vdW-DF-cx run on orthorhombic magnesium metasilicate perovskite, Te on the Mg site (Te_Mg), substituted fraction x = 1/8 (remark: doubtful: it includes the strain energy of another functional's geometry) finished: ΔE_sub = 9.94 eV
r2SCAN run on (010) Sc2Fe2CSn2 surface (space group C2/m), 5.1 Å thick film finished: net magnetization = 0.52 μ_B/atom
HSE03 run on AuAlS2 (space group P2/c), (010) surface, 3.5 Å film finished: computed band gap = 2.60 eV
r2SCAN run on NaCaVO4 (space group Cmcm), Sn on the vanadium site (Sn_V), substituted fraction x = 1/4 finished: ΔE_sub = 7.18 eV